Calculated properties

gaseous Hf(NMe2)2(OMe), name: bis(dimethylamido)(methoxo)hafnium by G0W0@ωB97X-D3(BJ)//ωB97X-D3(BJ) (remark: not checked against measurements) => binding energy of occupied level 7, counted from the highest, with levels of like energy grouped 12.8 eV, binding energy of occupied level 8, counted from the highest, with levels of like energy grouped 13.1 eV, binding energy of occupied level 9, counted from the highest, with levels of like energy grouped 13.7 eV, binding energy of occupied level 10, counted from the highest, with levels of like energy grouped 14.9 eV, binding energy of occupied level 11, counted from the highest, with levels of like energy grouped 15.1 eV, binding energy of occupied level 12, counted from the highest, with levels of like energy grouped 15.2 eV
gaseous Zr(OtBu), name: (tert-butoxo)zirconium by G0W0@ωB97X-D3(BJ)//ωB97X-D3(BJ) (remark: not checked against measurements) => binding energy of occupied level 7, counted from the highest, with levels of like energy grouped 13.6 eV, binding energy of occupied level 8, counted from the highest, with levels of like energy grouped 14.3 eV, binding energy of occupied level 9, counted from the highest, with levels of like energy grouped 15.7 eV, binding energy of occupied level 10, counted from the highest, with levels of like energy grouped 16.2 eV, binding energy of occupied level 11, counted from the highest, with levels of like energy grouped 18.6 eV, binding energy of occupied level 12, counted from the highest, with levels of like energy grouped 22.7 eV
gaseous Ni(PF3)3, name: tris(trifluorophosphine)nickel by G0W0@ωB97X-D3(BJ)//ωB97X-D3(BJ) (remark: not checked against measurements) => binding energy of occupied level 7, counted from the highest, with levels of like energy grouped 16.5 eV, binding energy of occupied level 8, counted from the highest, with levels of like energy grouped 17.6 eV, binding energy of occupied level 9, counted from the highest, with levels of like energy grouped 18.7 eV, binding energy of occupied level 10, counted from the highest, with levels of like energy grouped 19.0 eV, binding energy of occupied level 11, counted from the highest, with levels of like energy grouped 19.6 eV, binding energy of occupied level 12, counted from the highest, with levels of like energy grouped 22.7 eV
gaseous WCl5(OSiMe3), name: pentachloro(trimethylsiloxo)tungsten by G0W0@ωB97X-D3(BJ)//ωB97X-D3(BJ) (remark: not checked against measurements) => binding energy of occupied level 7, counted from the highest, with levels of like energy grouped 13.9 eV, binding energy of occupied level 8, counted from the highest, with levels of like energy grouped 14.3 eV, binding energy of occupied level 9, counted from the highest, with levels of like energy grouped 14.5 eV, binding energy of occupied level 10, counted from the highest, with levels of like energy grouped 14.6 eV, binding energy of occupied level 11, counted from the highest, with levels of like energy grouped 14.8 eV, binding energy of occupied level 12, counted from the highest, with levels of like energy grouped 14.9 eV
gaseous Al(NEtMe2), name: (ethyldimethylamine)aluminium by G0W0@ωB97X-D3(BJ)//ωB97X-D3(BJ) (remark: not checked against measurements) => binding energy of occupied level 7, counted from the highest, with levels of like energy grouped 13.2 eV, binding energy of occupied level 8, counted from the highest, with levels of like energy grouped 13.6 eV, binding energy of occupied level 9, counted from the highest, with levels of like energy grouped 13.9 eV, binding energy of occupied level 10, counted from the highest, with levels of like energy grouped 14.5 eV, binding energy of occupied level 11, counted from the highest, with levels of like energy grouped 14.8 eV, binding energy of occupied level 12, counted from the highest, with levels of like energy grouped 15.6 eV
gaseous AsMe, name: methylarsenic by G0W0@ωB97X-D3(BJ)//ωB97X-D3(BJ) (remark: not checked against measurements) => binding energy of occupied level 7, counted from the highest, with levels of like energy grouped 23.1 eV
gaseous WCp(CO), name: carbonyl(cyclopentadienyl)tungsten by G0W0@ωB97X-D3(BJ)//ωB97X-D3(BJ) (remark: not checked against measurements; a ground state's spin is unsure) => binding energy of occupied level 7, counted from the highest, with levels of like energy grouped 13.7 eV, binding energy of occupied level 8, counted from the highest, with levels of like energy grouped 13.9 eV, binding energy of occupied level 9, counted from the highest, with levels of like energy grouped 14.5 eV, binding energy of occupied level 10, counted from the highest, with levels of like energy grouped 14.8 eV, binding energy of occupied level 11, counted from the highest, with levels of like energy grouped 15.3 eV, binding energy of occupied level 12, counted from the highest, with levels of like energy grouped 17.4 eV
gaseous Hf(vinyl)4, name: tetravinylhafnium by G0W0@ωB97X-D3(BJ)//ωB97X-D3(BJ) (remark: not checked against measurements) => binding energy of occupied level 7, counted from the highest, with levels of like energy grouped 15.6 eV, binding energy of occupied level 8, counted from the highest, with levels of like energy grouped 18.5 eV, binding energy of occupied level 9, counted from the highest, with levels of like energy grouped 18.6 eV, binding energy of occupied level 10, counted from the highest, with levels of like energy grouped 23.8 eV